DFT results

At the PBEsol on HSE06 geometries level, the complex formed by Ti at the Al position and Zr at the Al position (Ti_Al–Zr_Al) in aluminium nitride (charge -1, spin 1/2, about Cs symmetry, nucleus: N with 3 Al at 1.87 to 1.89 Å, 1 Ti at 2.09 Å and 1 Zr at 2.59 Å, 2.59 Å from the atom with the most spin) (remark: the ground state is unsure; the sign means little, as η is near 1) shows a quadrupolar coupling constant C_Q for nitrogen-14 of 0.70 MHz.